DFT results

formula	symmetry	theory	inverse range of the screening [Å⁻¹]
Al5BiSb4	R3m	a fit to the RPA's screening (on r²SCAN's bands)	1.13
BeSiN2	P-4m2	a fit to the RPA's screening (on r²SCAN's bands)	1.49
MgBe3Se4	I-42m	a fit to the RPA's screening (on r²SCAN's bands)	1.23